Compound; Symmetry; Method; Remark; Mixing enthalpy with respect to C2/m Na6ZnGa2 and C2/m Li6ZnGa2 [meV per atom]
Na4Li2ZnGa2; Cm, No. 8; DFT-PBEsol; doubtful: the cell and its end members may not have kept one structure; 38.30